Computed values

With r²SCAN, we obtain for a (021)-oriented TcHfSi2 surface (space group Pbam, No. 55) an electron work function of 4.58 eV. With BEEF-vdW, on RPBE's structures, we obtain for a (001)-oriented Au7Cu11Si2 surface (space group Cm, No. 8) (slab: large) an adsorption energy ΔE_H calculated with the BEEF-vdW functional of 0.15 eV, an adsorption energy ΔE_O calculated with the BEEF-vdW functional of 1.70 eV and a BEEF-vdW adsorption energy difference (H minus O) of -1.55 eV. Calculations on Si2O3Cl2 (space group I213, No. 199) with HSE06 yield a calculated VBM–CBM gap of 7.32 eV. With r²SCAN, we obtain for the (110) surface of K2MgSn (space group Cmcm) an E_surf of 0.33 J m⁻². Calculations on a (110)-oriented Zr3Te surface (space group I-4, No. 82) with r²SCAN yield an Ead of F using r²SCAN of -2.22 eV. Calculations on the (001) surface of Sr3Nb2O7 (space group I4/mmm) with r2SCAN+rVV10 yield an E_surf of 1.00 J m⁻². Calculations on BiY4Se4 (space group I4/m, No. 87) with r²SCAN yield a compression modulus of 59 GPa. Calculations on Ru4TiBa6KO18 (space group P-3m1, No. 164) with HSE06 yield a calculated VBM–CBM gap of 0.00 eV. Calculations on GaBa3N3 (space group P63/m, No. 176) with r²SCAN yield an atomic volume of 22.9 Å^3/atom. Calculations on CrBeO4 (space group I-4, No. 82) with r2SCAN+rVV10 yield a rigidity modulus of 19 GPa and a Young modulus of 40 GPa. With HSE06, we obtain for HfTlF7 (space group P21, No. 4) a calculated min. direct gap of 5.33 eV. Calculations on Zn5S3F4 (space group P21212, No. 18) with r2SCAN+rVV10 yield a rigidity modulus of 33 GPa and a Young modulus of 89 GPa.